{"compound": "zinc-blende BeSe", "space_group": "F-43m", "system": "-1.2% uniaxial strain along [111]", "method": "PBE+D3(BJ)", "strain energy [meV atom⁻¹]": 1.288, "uniaxial stress σ (positive in tension) [GPa]": -2.014}
{"compound": "orthorhombic GeSi2O6", "space_group": "C222", "system": "-0.5% uniaxial deformation along [100]", "method": "MACE-MPA-0 (machine-learned potential)", "strain energy [meV atom⁻¹]": 0.145, "uniaxial stress σ (positive in tension) [GPa]": -0.628}
{"compound": "rhombohedral PtRu", "space_group": "R-3m", "system": "+1% (0001) biaxial strain, out-of-plane dimension fixed", "method": "PET-MAD-S 1.6 (machine-learned potential)", "strain energy [meV atom⁻¹]": 5.792, "average in-plane stress (tensile positive) [GPa]": 6.324}
{"compound": "LiNbO3-type ZnGeO3", "space_group": "R3c", "system": "+1% (10-10) biaxial strain", "method": "PET-OMat-S+D3(BJ) (machine-learned potential)", "strain energy [meV atom⁻¹]": 2.024, "average in-plane stress (tensile positive) [GPa]": 3.297}
{"compound": "Nb2S2TeSe", "space_group": "R3m", "system": "-0.75% biaxial strain in the (0001) plane", "method": "PBE+D3(BJ)", "remark": "doubtful", "strain energy [meV atom⁻¹]": 1.937}
{"compound": "Na3Ag3O2I2", "space_group": "P-4m2", "system": "+2% biaxial strain in the (001) plane", "method": "MACE-MPA-0 (machine-learned potential)", "strain energy [meV atom⁻¹]": 3.091, "average in-plane stress (tensile positive) [GPa]": 1.182}
{"compound": "rutile ZnF2", "space_group": "P42/mnm", "system": "+0.8% uniaxial deformation along [100]", "method": "MACE-MPA-0+D3(BJ) (machine-learned potential)", "strain energy [meV atom⁻¹]": 0.142, "uniaxial stress σ (positive in tension) [GPa]": 0.478}
{"compound": "high quartz (SiO2)", "system": "+2% uniaxial deformation along [0001]", "method": "GGA-PBEsol", "strain energy [meV atom⁻¹]": 1.655, "uniaxial stress σ (positive in tension) [GPa]": 1.971}
{"compound": "hexagonal LiO", "space_group": "P63/mmc", "system": "+0.8% uniaxial deformation along [11-20]", "method": "GGA-PBE", "strain energy [meV atom⁻¹]": 0.137, "uniaxial stress σ (positive in tension) [GPa]": 1.120}
{"compound": "4H-Ge", "space_group": "P63/mmc", "system": "+2.25% shear strain between [1-100] and [0001]", "method": "DFT-LDA", "strain energy [meV atom⁻¹]": 1.617, "shear stress [GPa]": 1.050}
{"compound": "hexagonal SnGe", "space_group": "P63mc", "system": "+0.8% uniaxial deformation along [11-20]", "method": "DFT-LDA", "strain energy [meV atom⁻¹]": 0.543, "uniaxial stress σ (positive in tension) [GPa]": 0.791}
{"compound": "hcp Co", "system": "+1.2% (0001) biaxial strain", "method": "MEAM (force field)", "strain energy [meV atom⁻¹]": 3.556, "average in-plane stress (tensile positive) [GPa]": 4.194}
{"compound": "SnO2", "space_group": "P63mc", "system": "+4.5% biaxial strain in the (0001) plane", "method": "PBE+D3", "strain energy [meV atom⁻¹]": 43.06, "average in-plane stress (tensile positive) [GPa]": 10.83}
{"compound": "monoclinic NiCoB2", "space_group": "P21/m", "system": "-2.4% uniaxial deformation along [001]", "method": "PET-OMAD-S (machine-learned potential)", "strain energy [meV atom⁻¹]": 4.429, "uniaxial stress σ (positive in tension) [GPa]": -7.873}
{"compound": "Rb2MnTe2", "space_group": "Ibam", "system": "-2.25% biaxial strain in the (001) plane, other dimensions held", "method": "PET-OMat-S (machine-learned potential)", "strain energy [meV atom⁻¹]": 5.049, "average in-plane stress (tensile positive) [GPa]": -0.946}
{"compound": "SnZrSe4", "system": "nanosheet, biaxial strain ε_∥ = -0.75%", "method": "GGA-PBEsol", "strain energy [meV atom⁻¹]": 1.126, "mean in-plane stress (σ_xx + σ_yy)/2 (negative in compression) [N/m]": -0.583}
{"compound": "monoclinic GaInN2", "space_group": "Cm", "system": "+1.2% (010) biaxial strain", "method": "GGA-PBEsol", "strain energy [meV atom⁻¹]": 3.314, "average in-plane stress (tensile positive) [GPa]": 3.657}
{"compound": "monoclinic Zn3HgS3Te", "space_group": "Cm", "system": "+1.5% strain along [001], no Poisson relaxation", "method": "Stillinger-Weber (force field)", "strain energy [meV atom⁻¹]": 1.936, "uniaxial stress σ (positive in tension) [GPa]": 1.781}
{"compound": "AlInGa2S6", "space_group": "R3", "system": "+3% uniaxial strain along [11-20]", "method": "SevenNet-l3i5+D3(BJ) (machine-learned potential)", "strain energy [meV atom⁻¹]": 4.383, "uniaxial stress σ (positive in tension) [GPa]": 2.466}
{"compound": "VTaAs2Br2", "system": "sheet, -1% biaxial strain in its plane", "method": "PET-OMat-S (machine-learned potential)", "strain energy [meV atom⁻¹]": 1.396, "mean in-plane stress (σ_xx + σ_yy)/2 (negative in compression) [N/m]": -0.632}
{"compound": "rhombohedral ScLaB2O6", "space_group": "R-3", "system": "+0.75% uniaxial deformation along [11-20]", "method": "GGA-PBEsol", "strain energy [meV atom⁻¹]": 0.286, "uniaxial stress σ (positive in tension) [GPa]": 1.149}
{"compound": "orthorhombic GeSiO4", "space_group": "Cmmm", "system": "+3.38% [001]/[100] shear strain", "method": "GGA-PBEsol", "strain energy [meV atom⁻¹]": 6.490, "shear stress [GPa]": 7.150}
{"compound": "HfTiZr2O8", "space_group": "P-1", "system": "+1.5% biaxial strain in the (001) plane", "method": "MACE-MPA-0 (machine-learned potential)", "strain energy [meV atom⁻¹]": 5.351, "average in-plane stress (tensile positive) [GPa]": 4.501}
{"compound": "PtPdTe4", "space_group": "P2/m", "system": "+1% biaxial strain in the (001) plane", "method": "PET-MAD-S 1.6 (machine-learned potential)", "strain energy [meV atom⁻¹]": 0.944, "average in-plane stress (tensile positive) [GPa]": 0.609}